Calculated properties

PBEsol+D3 run on Au₂KPSe₄ (space group I222) finished: calculated band gap Eg = 1.1 eV
r²SCAN+D3(BJ) run on ZnTi₆As₂(101̄0) surface (space group P6̄2m), 17.8 Å film finished: calculated band gap Eg = 0.0 eV
DFT (LDA) run on In₄ZnCa, slab cut parallel to the (110) plane, about 13 Å thick (on the ordered crystal's own axes), with Mg for the outermost Ca finished: calculated band gap Eg = 0.0 eV
DFT-HSE06 run on Sn₄Au₅Cu(110) surface (space group I4), 11.8 Å film finished: calculated band gap Eg = 0.0 eV
HSE12s run on AlAu₂, slab cut parallel to the (110) plane, about 10 Å thick finished: calculated band gap Eg = 0.0 eV
DFT-HSE06 run on FeSi-type GaPd(001) surface, 12.2 Å film finished: calculated band gap Eg = 0.0 eV
TASK run on PtTeCl2 (space group P-1), sheet, 4 layers finished: calculated band gap Eg = 1.7 eV
DFT-HSE06 run on BeP₂(001) surface (space group P4₁2₁2), 8.5 Å film finished: calculated band gap Eg = 2.0 eV
HISS+SOC run on AlGaNSb (space group Cc) finished: calculated band gap Eg = 1.5 eV
DFT-HSE06 run on Sn₂Hg₂Ag₃CuS₄Se₄ (space group P1) finished: calculated band gap Eg = 0.4 eV
DFT-HSE06 run on SrAgBi (space group P4/nmm) finished: calculated band gap Eg = 0.0 eV
r²SCAN+D3(BJ) run on SrCaMgP2 (space group Cmc21), (010) surface, 8.2 Å film finished: calculated band gap Eg = 1.2 eV
DFT-HSE06 run on VCrRbCl₆, slab cut parallel to the (112̄0) plane, about 9 Å thick, with Br for the outermost Cl finished: calculated band gap Eg = 0.4 eV
DFT-HSE06 run on Ag₂SiTe₃ (space group Imm2) finished: calculated band gap Eg = 0.0 eV
HISS run on AgCu (space group P4/nmm), (101) surface, 8.3 Å film finished: calculated band gap Eg = 0.0 eV
DFT-HSE06 run on VNbO4 (space group C2/c), (110) surface, 8.8 Å film finished: calculated band gap Eg = 2.1 eV
sX-LDA run on Sn₂PdMg₂ (space group I4₁/amd) finished: calculated band gap Eg = 0.0 eV
r²SCAN+rVV10 run on CoPd2Ge5Sb3 (space group P1) finished: calculated band gap Eg = 0.0 eV
vdW-DF-cx run on InBa₂(100) surface (space group Pnma), 7.8 Å film finished: calculated band gap Eg = 0.0 eV
TM run on WMoIrAg, (001) film, about 10 Å thick (on the ordered crystal's own axes), with Ru for the outermost Mo finished: calculated band gap Eg = 0.0 eV
OFR2 run on CuAuF₆ (space group P2₁/c) (remark: doubtful: the gap is so narrow that the bands may be crossed or inverted) finished: calculated band gap Eg = 0.1 eV
DFT-HSE06 run on Hg₂CdTe₃(010) surface (space group Cc), 20.7 Å film finished: calculated band gap Eg = 0.9 eV
r²SCAN+D3(BJ) run on Bi₃LiO₄At₂ (space group Amm2) finished: calculated band gap Eg = 1.5 eV
HISS+SOC run on KNa2Sb, (110) film, about 8 Å thick finished: calculated band gap Eg = 0.7 eV